First-principles data

Ba3O2Cl (space group C2/m) | hybrid DFT (HSE06) | calculated band gap: 0.77 eV
Ir4Ru5Nb4 (space group I4/m), iridium-193 Mössbauer spectra | DFT (r2SCAN) | QS(Ir): -0.21 mm/s | V_zz(Ir): -1.33 ×10²¹ V/m² | η_Q(Ir): 0.48
SnHgCu2Te2S2 (space group Fmm2) | r2SCAN+rVV10 | V_zz(Hg): -5.31 ×10²¹ V/m² | η_Q(Hg): 0.09
Fe2Ni3Ir (space group P21/m) | DFT (r2SCAN) | V_zz(Ir): 2.24 ×10²¹ V/m² | η_Q(Ir): 0.36 | Ir quadrupolar coupling magnitude: 44.3 MHz | highest Ir NQR frequency: 22.6 MHz